DFT results

| Formula | Case | Method | Remark | Result |
|---|---|---|---|---|
| bilayer of GaSe-type GaInS2 (S-Ga-In-S from the bottom) on PtSe2 in AbC BaaB stacking | sites lettered from the bottom, anions in capitals, strained to a common lattice | rev-vdW-DF2 | not checked against measurements; sensitive to the choice of valence shells | energy relative to AbC AccA stacking -2.10 meV per unit cell; interlayer distance between facing atomic planes 3.003 angstrom |
| bilayer of GaSe-type Ga2SSe (S-Ga-Ga-Se from the bottom) on SnS2 midway between AbC AccA and AbC BaaB stacking | sites lettered from the bottom, anions in capitals, strained to a common lattice | r2SCAN+rVV10 | not checked against measurements | energy relative to AbC AccA stacking 15.85 meV per unit cell; interlayer distance between facing atomic planes 3.245 angstrom; Δφ (electrostatic potential in vacuum, above minus below) 237.7 mV |
| bilayer of GaSe-type GaInS2 (S-In-Ga-S from the bottom) on ZrS2 in AbC CbbC stacking | sites lettered from the bottom, anions in capitals, strained to a common lattice | r2SCAN+rVV10 | not checked against measurements | energy relative to AbC AccA stacking 70.31 meV per unit cell; interlayer distance between facing atomic planes 3.632 angstrom; Δφ (electrostatic potential in vacuum, above minus below) 499.0 mV |
| an antiparallel bilayer of GaSe-type AlS on PtS2 in AbC BaaB stacking | sites lettered from the bottom, anions in capitals, strained to a common lattice | HSE06-D3(BJ) on r2SCAN+rVV10 geometries | not checked against measurements; sensitive to the layer spacing, which this method didn't relax | energy relative to AbC AccA stacking 7.13 meV per unit cell |
| AbC–BaaB-stacked antiparallel van der Waals heterobilayer of GaSe-type AlSe on HfSe2 | sites lettered from the bottom, anions in capitals, strained to a common lattice | optB86b-vdW | not checked against measurements; sensitive to the choice of valence shells | energy relative to AbC AccA stacking 13.46 meV per unit cell; interlayer distance between facing atomic planes 3.227 angstrom |
| bilayer of GaSe-type Ga2SSe (Se-Ga-Ga-S from the bottom) on HfS2 in AbC CbbC stacking | sites lettered from the bottom, anions in capitals, strained to a common lattice | r2SCAN+rVV10 | not checked against measurements | energy relative to AbC AccA stacking 66.78 meV per unit cell; interlayer distance between facing atomic planes 3.739 angstrom; Δφ (electrostatic potential in vacuum, above minus below) -109.5 mV |
| bilayer of GaSe-type GaInS2 (S-Ga-In-S from the bottom) on SnSe2 in AbC CbbC stacking | sites lettered from the bottom, anions in capitals, strained to a common lattice | r2SCAN+rVV10 | not checked against measurements | energy relative to AbC AccA stacking 71.11 meV per unit cell; interlayer distance between facing atomic planes 3.830 angstrom; Δφ (electrostatic potential in vacuum, above minus below) -289.3 mV |